Formula, Space group, System, Theory, Remark, Result
dissociation of adsorbed Mo(CH3C(O)CHC(CH2)O)(acac) into Mo(acac)* and CH3C(O)CHC(CH2)O* on Mo(111), -, acac: acetylacetonate, rev-vdW-DF2, "close to its periodic image, so may depend on the cell's size; the barrier may be far too high, as the path may not begin at the reactant's lowest pose", "stretched Mo-O bond length in the TS geometry (bond breaking) 2.48 Å; ν_imag of the transition state (magnitude, slab frozen) 59 cm^-1; q_Bader(ads) at the TS -2.46 e; ZPVE correction to the forward barrier height 0.00 eV"
amorphous 1:4:1 indium-gallium-zinc oxide, -, "O atom (bonded to 1 In, 1 Ga and 1 Zn at 1.81 to 2.05 Å), defect-free, quenched sample 7", r2SCAN meta-GGA, such values missed their lab check; a learned potential made the glass, ¹⁷O quadrupole coupling C_Q (eQV_zz/h) 5.57 MHz; quadrupolar asymmetry 0.28
reaction NiCp(NO)* → Ni(Cp)* + NO* on Si-terminated NiSi2(111) precovered with 5.2 I per nm², -, 1.15 nm² cell, r2SCAN+rVV10//rev-vdW-DF2, the same calculation in rev-vdW-DF2 missed its lab check on clean surfaces' barriers; an adsorbed state may be short-lived, forward activation barrier from the adsorbed reactant 0.48 eV
Ir(100) with adsorbed CH4, -, -, optB88-vdW//rev-vdW-DF2, the same calculation in rev-vdW-DF2 missed its lab check, binding energy to the surface (negative if bound) -0.18 eV
B adsorbed on free-standing single-layer 2H-MoTe2, -, -, r2SCAN+rVV10, the same atoms are lower as another defect; not checked against measurements, binding energy of the free neutral atom to the sheet (positive if bound) 2.86 eV
TiC, Fm-3m, "I_i diffusion, at rest I takes a site of C and pushes that atom out", RPBE on rescaled r2SCAN geometries, "not checked against measurements; the small cell strains the interstitial, raising its energy; the small cell strains the saddle, raising its energy; a lower path may have been missed", activation barrier for 3D migration neglecting zero-point vibrational energy 4.95 eV; migration energy Em for three-dimensional diffusion including r2SCAN ZPE 4.94 eV
amorphous Ga-Zn oxide (Ga:Zn = 1:2), -, "O atom (of a hydroxyl; neighbours Zn at 1.99 Å (which has 4 O), Zn at 2.01 Å (4 O), Zn at 2.03 Å (5 O); H at 0.985 Å; 0.99 Å from the defect) at interstitial H (charge +1; as a hydroxyl; nearest metals Zn at 2.4 Å, Zn at 2.4 Å, Zn at 2.4 Å, Ga at 2.6 Å and Zn at 2.8 Å), 1 eV broadening, energy scale calibrated to ZnO's measured peak", r2SCAN with a full core hole, not checked against measurements; a learned potential made the glass; includes a lasting rearrangement of the glass, oxygen K-edge photoabsorption cross section at peak 1 of 2 1.23 Mb; σ_abs at O K-edge peak 2 of 2 0.70 Mb
rocksalt MgO with 8 Mg replaced by Cd in a supercell of 16 formula units, -, "one quasi-random cell, stress-free, space group P1, pseudocubic axes a ≤ b ≤ c", DFT-LDA, the same calculation in r2SCAN+rVV10 missed its lab check, soft-mode frequency (E ∥ a) 138 cm^-1; b-axis soft-mode frequency 101 cm^-1; soft-mode frequency ωs in the c direction 101 cm^-1
non-crystalline Ga-Zn oxide of metal composition Ga:Zn = 5:1, -, "O atom (bonded to 3 Ga at 1.87 to 1.90 Å), defect-free, quenched sample 4", r2SCAN meta-GGA, such values missed their lab check; a learned potential made the glass, ¹⁷O quadrupole coupling C_Q (eQV_zz/h) 6.24 MHz; quadrupolar asymmetry 0.51
bare Pt(111), -, "C atom (in C2H5; bonded to 3 H and C) of the adsorbed product of the step ZnEt2 → ZnEt* + Et*, coverage 0.94 per nm²", r2SCAN+rVV10, the program warned about the relaxation's electronic state; the product may have lower forms, d_min(C–H) 1.09 Å; longest C-H bond distance 1.10 Å; d_C-C 1.51 Å; height above the topmost non-hydrogen atom of the adsorbate-free surface 3.0 Å
periclase (MgO), -, "Sc_Mg–Sc_Mg pair, charge 0, spin 1, about D2h symmetry, nucleus: Sc with 6 O at 2.17 to 2.25 Å, part of the defect and with the most spin, mean of 2 alike", r2SCAN on HSE06 geometries, -, integrated spin magnetization in the atom's Voronoi volume 0.752 electrons
Si dangling bond (Si₂Ge back-bonds) near the interface of HfO2/SiO2 with Si0.75Ge0.25(001) strained to the Si lattice, -, "0.4 Å into the Si0.75Ge0.25 from interface 1, the upper (001) face of Si0.75Ge0.25 against SiO2, total charge 0, reaction: Si• + HF → Si-F + H", r2SCAN+rVV10, one path at one site in one model; not checked against measurements, "ΔE(∞), reactants and products each at infinite separation 0.15 eV"